Calculated properties

Ba3Ta6Si4O26 in #189 / r²SCAN / energy above the convex hull 0.0 meV/atom / atomisation energy per atom 6.98 eV atom⁻¹ / crystal density 6.15 g cm⁻³ / spin-orbit-corrected formation energy per atom -3.229 eV atom⁻¹
V2O3(SeO4)2 in C2/c / r²SCAN / energy above the convex hull 28 meV/atom / atomisation energy per atom 4.47 eV atom⁻¹ / crystal density 3.70 g cm⁻³
perovskite LuCrO3 / r²SCAN+U / energy above the convex hull 0.0 meV/atom / crystal density 8.58 g cm⁻³
La2CoFeO6 in #148 / r²SCAN+U / energy above the convex hull 0.0 meV/atom / crystal density 7.01 g cm⁻³
Sr3CrTi2O9 in #12 / r²SCAN+U / energy above the convex hull 10 meV/atom / crystal density 5.25 g cm⁻³
NaInSi2O6 pyroxene / r²SCAN / energy above the convex hull 0.0 meV/atom / atomisation energy per atom 5.62 eV atom⁻¹ / crystal density 4.13 g cm⁻³; vs measured: density 4.13 g/cm³ (pyroxene, calculated from X-ray cell)
NaFePO4 in #62 / r²SCAN+U / energy above the convex hull 0.0 meV/atom / crystal density 3.72 g cm⁻³; vs measured: density 3.66 g/cm³ (maricite, measured specific gravity, natural mineral)
K2NaTlF6 in #225 / r²SCAN / energy above the convex hull 21 meV/atom / atomisation energy per atom 3.66 eV atom⁻¹ / crystal density 4.24 g cm⁻³ / spin-orbit-corrected formation energy per atom -2.634 eV atom⁻¹